First-principles data

MgAg₄Ga₃ (space group C2/m, #12) / r²SCAN / heat of formation: -0.01 eV/atom
C₂₀H₂₆N₄ (space group P1̄, #2) / r2SCAN+rVV10 shifted to the HSE06 gap / direct absorption edge (α = 1 μm⁻¹): 5.03 eV / theoretical absorption edge offset above Eg: 0.12 eV / direct absorption edge (α = 10 μm⁻¹): 5.06 eV / direct absorption coefficient at 589 nm: 0.00 per μm / ideal solar cell efficiency for a 0.5 μm thick absorber with direct absorption only: 0.0 %